Calculated properties

Calculations on the Ca4YNi8Si2 (100) surface (I4_1/a) with RPBE yield a RPBE adsorption energy of N of -1.18 eV.
Calculations on the Nd11Ni4In9 (110) surface (Cmmm) with RPBE yield a RPBE adsorption energy of N of -1.60 eV.
Calculations on the TiAl12 (1131) surface (Cmmm) with RPBE yield a RPBE adsorption energy of N of -1.20 eV.
Calculations on the EuCo5 (101) surface (Pnma) with RPBE yield a RPBE adsorption energy of N of -0.68 eV.
With RPBE, we obtain for La4GaTe3 (P2/c) a RPBE adsorption energy of N of -1.32 eV.
Calculations on the (10-11) surface of La4Ir11 (P-3m1) (slab: large) with RPBE yield a RPBE adsorption energy of N of -1.04 eV, a RPBE adsorption energy of O of -0.66 eV and a nitrogen adsorption energy minus oxygen adsorption energy calculated with the RPBE functional of -0.38 eV.
With RPBE, we obtain for the Ba2PdSi (001) surface (P2_1/m) a RPBE adsorption energy of N of -0.74 eV, an adsorption energy of N2 calculated with the RPBE functional of -0.06 eV and a difference in adsorption energy (N minus N2) calculated with the RPBE functional of -0.68 eV.
With RPBE, we obtain for the Ca2Y4NiGaGe4 (001) surface (P2_1/m) a RPBE adsorption energy of N of -1.22 eV.
Calculations on the YNi4In (010) surface (Cmmm) with RPBE yield a RPBE adsorption energy of N of -0.19 eV.
Calculations on the La2NiCu2 (010) surface (Cmcm) with RPBE yield a RPBE adsorption energy of N of -1.01 eV.